Simulation summary

| Formula | Space group | Functional | Result | experimental value |
|---|---|---|---|---|
| rock-salt hafnium carbide | Fm-3m, No. 225 | phonons alone in PBEsol, at 300 K | electron mean free path at room temperature 24.2 nm | - |
| hexagonal ZnTi₂N | P6₃/mmc, No. 194 | phonons alone in r2SCAN, at 300 K | electron mean free path at room temperature 5.29 nm | - |
| trigonal In₂TiHf₃C₂ | P3m1, No. 156 | phonons alone in PBEsol, at 300 K | electron mean free path at room temperature 17.0 nm | - |
| rhombohedral SnScO₂ | R-3m, No. 166 | phonons alone in PBEsol, at 300 K | electron mean free path at room temperature 17.4 nm | - |
| Zr6Tc5Au | P-3m1 | phonons alone in PBEsol, at 300 K | electron mean free path at room temperature 9.3 nm | - |
| trigonal Hf₃LiTe₆ | P-3m1, No. 164 | phonons alone in PBEsol, at 300 K | electron mean free path at room temperature 4.1 nm | - |
| Ti2AlC MAX phase | P63/mmc | phonons alone in PBEsol, at 300 K | electron mean free path at room temperature 15.9 nm | - |
| orthorhombic NiYGe₂ | Cmcm, No. 63 | phonons alone in r2SCAN, at 300 K | electron mean free path at room temperature 6.1 nm; phonon-limited electrical resistivity at room temperature 26.03 μΩ·cm | - |
| alpha-titanium aluminum carbide 312 | - | phonons alone in r2SCAN, at 300 K | electron mean free path at room temperature 12.2 nm; phonon-limited electrical resistivity at room temperature 16.91 μΩ·cm | resistivity = 39 μΩ cm (polycrystal, 95.3% dense, pressureless sintered) |
| LaIrSi-type PtBaAs | - | phonons alone in PBEsol, at 300 K | electron mean free path at room temperature 4.9 nm | - |
| orthorhombic SnRh₅ | Cmmm, No. 65 | the Boltzmann equation for a metal (on r2SCAN's electron-phonon coupling, with PBEsol's spin-orbit correction) | electron mean free path at room temperature 3.1 nm; phonon-limited electrical resistivity at room temperature 31.45 μΩ·cm; electrical resistivity of a square nanowire 8 nm wide at room temperature (r2SCAN, with any SOC correction) 32.3 μΩ·cm; electron Drude lifetime τ_D at room temperature from r2SCAN, with spin–orbit correction if any 8.9 fs; r2SCAN electrical resistivity anisotropy ratio (max/min, including any SOC correction) 2.31; lowest principal value of ρ_e-ph at room temperature from r2SCAN with any correction for spin-orbit interaction 24.59 μΩ·cm | - |
| trigonal Sn₂Te₃ | P-3m1, No. 164 | phonons alone in PBEsol, at 300 K | electron mean free path at room temperature 6.2 nm | - |
| tetragonal Ga₃PtY | I4mm, No. 107 | the Boltzmann equation for a metal (on r2SCAN's electron-phonon coupling, with PBEsol's spin-orbit correction) | electron mean free path at room temperature 5.2 nm; phonon-limited electrical resistivity at room temperature 29.49 μΩ·cm; electrical resistivity of a square nanowire 8 nm wide at room temperature (r2SCAN, with any SOC correction) 44.5 μΩ·cm; electron Drude lifetime τ_D at room temperature from r2SCAN, with spin–orbit correction if any 6.4 fs; r2SCAN electrical resistivity anisotropy ratio (max/min, including any SOC correction) 1.18; lowest principal value of ρ_e-ph at room temperature from r2SCAN with any correction for spin-orbit interaction 28.02 μΩ·cm | - |
| Zr3In2Al | P4/mmm | phonons alone in r2SCAN, at 300 K | electron mean free path at room temperature 7.6 nm; phonon-limited electrical resistivity at room temperature 18.84 μΩ·cm | - |
| rhombohedral Pb₄Hg | R-3m, No. 166 | phonons alone in PBEsol, at 300 K | electron mean free path at room temperature 4.8 nm | - |